Formula & Symmetry & Theory & Result \\
\hline
Ag$_2$Al & Pnma & r2SCAN & plasma frequency ω$_p$ 7.61 eV; Fermi-surface rms average of v$_F$ 12.1 ×10⁵ m/s; bulk resistivity × electron mean free path 10.6 ×10⁻¹⁶ Ω m²; lowest Drude plasma frequency 7.43 eV; ω$_p$,max 7.74 eV; best-axis ρλ 10.2 ×10⁻¹⁶ Ω m² \\
Zr$_4$Nb$_2$C$_3$Bi$_3$ & C2/c & r2SCAN & plasma frequency ω$_p$ 3.61 eV; Fermi-surface rms average of v$_F$ 4.24 ×10⁵ m/s; bulk resistivity × electron mean free path 17.6 ×10⁻¹⁶ Ω m²; lowest Drude plasma frequency 2.69 eV; ω$_p$,max 4.11 eV; best-axis ρλ 14.0 ×10⁻¹⁶ Ω m² \\
Sr$_2$BiMgO$_6$ & P2$_1$/c & r2SCAN & plasma frequency ω$_p$ 1.10 eV; Fermi-surface rms average of v$_F$ 1.01 ×10⁵ m/s; bulk resistivity × electron mean free path 46.4 ×10⁻¹⁶ Ω m²; lowest Drude plasma frequency 0.81 eV; ω$_p$,max 1.37 eV; best-axis ρλ 32.8 ×10⁻¹⁶ Ω m² \\
Sr$_2$NiIr$_3$Ga$_4$ & P$\bar{4}$m2 & r2SCAN & plasma frequency ω$_p$ 3.58 eV; Fermi-surface rms average of v$_F$ 4.89 ×10⁵ m/s; bulk resistivity × electron mean free path 19.5 ×10⁻¹⁶ Ω m²; lowest Drude plasma frequency 3.10 eV; ω$_p$,max 3.79 eV; best-axis ρλ 17.1 ×10⁻¹⁶ Ω m² \\
BaMgSn$_3$ & I$\bar{4}$m2 & r2SCAN & plasma frequency ω$_p$ 3.07 eV; Fermi-surface rms average of v$_F$ 6.69 ×10⁵ m/s; bulk resistivity × electron mean free path 36.3 ×10⁻¹⁶ Ω m²; lowest Drude plasma frequency 3.04 eV; ω$_p$,max 3.09 eV; best-axis ρλ 35.3 ×10⁻¹⁶ Ω m² \\
Ba$_2$Ag$_3$SnBi$_4$ & P$\bar{4}$m2 & r²SCAN+rVV10 & plasma frequency ω$_p$ 3.84 eV; Fermi-surface rms average of v$_F$ 8.95 ×10⁵ m/s; bulk resistivity × electron mean free path 32.9 ×10⁻¹⁶ Ω m²; lowest Drude plasma frequency 0.86 eV; ω$_p$,max 4.67 eV; best-axis ρλ 22.8 ×10⁻¹⁶ Ω m² \\
Zr$_4$MnNiAs$_2$ & Pm & r2SCAN & plasma frequency ω$_p$ 2.26 eV; Fermi-surface rms average of v$_F$ 2.68 ×10⁵ m/s; bulk resistivity × electron mean free path 28.4 ×10⁻¹⁶ Ω m²; lowest Drude plasma frequency 1.20 eV; ω$_p$,max 2.99 eV; best-axis ρλ 17.1 ×10⁻¹⁶ Ω m² \\
SrRhP & P2$_1$3 & r2SCAN & plasma frequency ω$_p$ 2.43 eV; Fermi-surface rms average of v$_F$ 4.70 ×10⁵ m/s; bulk resistivity × electron mean free path 39.4 ×10⁻¹⁶ Ω m² \\
Au$_3$Sb & Pm$\bar{3}$m & r2SCAN & plasma frequency ω$_p$ 7.00 eV; Fermi-surface rms average of v$_F$ 10.9 ×10⁵ m/s; bulk resistivity × electron mean free path 11.3 ×10⁻¹⁶ Ω m² \\
TiAuSi & Pnma & r2SCAN & plasma frequency ω$_p$ 2.41 eV; Fermi-surface rms average of v$_F$ 2.44 ×10⁵ m/s; bulk resistivity × electron mean free path 21.8 ×10⁻¹⁶ Ω m²; lowest Drude plasma frequency 2.10 eV; ω$_p$,max 2.90 eV; best-axis ρλ 15.8 ×10⁻¹⁶ Ω m² \\
VRuP & Pnma & r2SCAN & plasma frequency ω$_p$ 1.30 eV; Fermi-surface rms average of v$_F$ 1.82 ×10⁵ m/s; bulk resistivity × electron mean free path 56.9 ×10⁻¹⁶ Ω m²; lowest Drude plasma frequency 1.21 eV; ω$_p$,max 1.37 eV; best-axis ρλ 51.4 ×10⁻¹⁶ Ω m² \\
HfIn$_2$ & Pnma & r2SCAN & plasma frequency ω$_p$ 4.19 eV; Fermi-surface rms average of v$_F$ 6.80 ×10⁵ m/s; bulk resistivity × electron mean free path 20.7 ×10⁻¹⁶ Ω m²; lowest Drude plasma frequency 3.83 eV; ω$_p$,max 4.63 eV; best-axis ρλ 14.7 ×10⁻¹⁶ Ω m² \\